- Ti$_{4}$C$_{3}$N (space group P4/mmm, No. 123): MS0 DOS within ~0.2 eV of E$_{F}$ 0.213 states/eV per atom
- InAlO$_{3}$ (space group Pmn2$_{1}$, No. 31): PBEsol (remark: doubtful) hole effective mass (harmonic mean over directions) 2.898 m_0
- CsCdP (space group P$\bar{6}$m2, No. 187): M11 theoretical band gap 4.72 eV
- CaZnGe (space group F$\bar{4}$3m, No. 216), lattice parameters set to CaZnSn values: PBEsol avg. NN distance r$_{NN}$ 2.857 Å, mean distance d$_{avg}$ of the 4 nearest atoms from the Ge site 2.857 Å
- PdPt$_{2}$Sb$_{2}$ (space group R$\bar{3}$m, No. 166), -2% uniaxial strain parallel to [1$\bar{1}$00]: optB86b-vdW DOS within ~0.2 eV of E$_{F}$ 0.372 states/eV per atom
- Mg3Sc4Rh (space group P4/mmm): HSE06 (remark: doubtful) spin polarisation of the electronic states near the Fermi level 17.10 %
- MnAlF5 (space group Immm), +1.6% biaxial strain in the (100) plane: HSE06 maximum spin magnetic moment on a single atom 4.445 Bohr magnetons, strain-induced change in total energy 4.370 meV/atom, avg. in-plane stress (+ = tension) 3.446 GPa [measured: unstrained MnAlF5 (phase not stated): ordered moment 4.05 μB (for Mn, 1.2 K)]
- Ca$_{6}$Mg$_{2}$C (space group Fm$\bar{3}$m, No. 225): SOGGA (remark: without LO-TO splitting) highest-frequency Γ mode without LO–TO splitting 388 cm⁻¹